Computed values

At the GFN1-xTB (tight binding) level, Bi3SbSe3Te3 (R3m) (+1.5% shear strain between [11-20] and [1-100]) shows an energy relative to the unstrained structure of 0.446 meV atom⁻¹ and a shear stress τ of 0.341 GPa.

According to DFT-PBE, a freestanding sheet of Bi<sub>2</sub>Sb<sub>2</sub>Te<sub>3</sub>Se<sub>3</sub> (biaxial in-plane strain ε = +1.6%) has an energy relative to the unstrained structure of 3.014 meV atom⁻¹ and a mean in-plane stress (σ<sub>xx</sub> + σ<sub>yy</sub>)/2 (negative in compression) of 1.034 N/m.

At the PET-OMAD-S (machine-learned potential) level, HfSnSi2O8 (P2) (+1% biaxial strain in the (010) plane) shows an energy relative to the unstrained structure of 1.704 meV atom⁻¹ and a mean in-plane stress σ<sub>∥</sub> (positive = tensile) of 2.472 GPa.

According to DFT (LDA), B1 LaN (-2.4% [001] uniaxial strain) has an energy relative to the unstrained structure of 6.562 meV atom⁻¹ and a uniaxial stress (tension positive) of -5.131 GPa.